Calculated properties

With r2SCAN+rVV10, we obtain for the reaction 1/2 O2(g) → O(surface) on initially bare InP(110), after adsorbing 12.2 O per nm² (1.47 nm² cell) (remark: this method missed its lab check on metals; a rebuilt layer, which a real surface needn't reach) an average reaction energy from zero to this coverage of -3.13 eV and an average reaction energy from 8.2 per nm² to this coverage of -3.19 eV.

With r2SCAN, we obtain for an unsupported (110) film with a thickness of 0.7 nm, made of Nb [Im3̄m, #229] (slab of 3 atomic layers, ordered N adlayer (6.4 atoms/nm²) on the top surface) an optimized spacing between layers 1 and 2, counted from the top surface of 2.408 Å and an optimized spacing between layers 2 and 3, counted from the top surface of 2.234 Å.

Calculations on Te on Ge's site at the 30° Shockley partial in Ge [Fd-3m] (Burgers vector 1/6⟨112⟩, line along ⟨110⟩, glide plane (111), core structure: glide set, with its core atoms paired along the line, one defect per 16.1 Å of line) with HSE06 on r2SCAN geometries (remark: the same calculation in r2SCAN missed its lab check in Si; an electronic state is unsure) yield a dislocation binding energy for a Fermi level 0.11 eV above the valence band maximum, positive if attractive of 0.35 eV and a dislocation binding energy for a Fermi level 0.61 eV above the valence band maximum, positive if attractive of 1.19 eV.

Calculations on gaseous Nb(OEt)5 (name: pentaethoxoniobium) with G0W0@ωB97X-D3(BJ)//ωB97X-D3(BJ) (remark: not checked against measurements) yield a binding energy of occupied level 7 counted down from the HOMO, degenerate levels counted once of 11.4 eV, a binding energy of occupied level 8 counted down from the HOMO, degenerate levels counted once of 13.0 eV, a binding energy of occupied level 9 counted down from the HOMO, degenerate levels counted once of 13.3 eV, a binding energy of occupied level 10 counted down from the HOMO, degenerate levels counted once of 13.5 eV, a binding energy of occupied level 11 counted down from the HOMO, degenerate levels counted once of 14.0 eV and a binding energy of occupied level 12 counted down from the HOMO, degenerate levels counted once of 14.3 eV.

With r2SCAN+rVV10 with HSE06 band edges, we obtain for the point defect Mn_As in monoclinic As₂Te₃ (4i lattice site, nearest-neighbour shell of 6 Te atoms, mean separation 2.88 Å) (remark: spin-orbit coupling matters here, and is left out; less sure for a partly filled d or f shell; a charge may not be stable; this method missed its lab check) an ε(+/0) − Ev of 0.31 eV, an Ec − ε(+/0) of 0.46 eV, an ε(0/-) − Ev of 0.40 eV and an Ec − ε(0/-) of 0.36 eV.

Calculations on H abstraction from BH₃* forming BH₂* and H* on Rh(211) functionalized with 1.7 acac per nm² (1.78 nm² cell, acac: acetylacetonate) with harmonic transition-state theory on rev-vdW-DF2 (remark: this method missed its lab check on clean surfaces' barriers) yield a log10 of the forward rate coefficient in s⁻¹ at 200 °C of 13.0, a log10 of the forward rate coefficient in s⁻¹ at 300 °C of 13.1 and a log10 of the forward rate coefficient in s⁻¹ at 400 °C of 13.1.

With r2SCAN+rVV10 with HSE06 band edges, we obtain for the point defect Ti_Hf in 1T-HfS₂ [P3̄m1, #164] (remark: less sure for a partly filled d or f shell; this method missed its lab check) an ε(0/-) − Ev of 1.54 eV and an Ec − ε(0/-) of 0.31 eV.

Calculations on the reaction HCOOH* → HCO* + OH* on Ir(211) precovered with 1.6 (MeCp) per nm² (slab cell with a surface area of 1.82 nm²) with rev-vdW-DF2 yield a C-O bond length in the transition state (breaking bond) of 1.83 Å, a magnitude of the imaginary frequency at the transition state in the rigid-slab approximation of 275 cm⁻¹, a q_Bader(ads) at the TS of -0.65 e and a ΔE_ZPE‡ for the forward reaction of -0.04 eV.